compound & symmetry & case & method & electron affinity [eV] \\
\hline
O8 Si1 Sr1 V2 & P-3 & (10-10) surface plane, film thickness 9.2 Å & PBEsol & 5.6 \\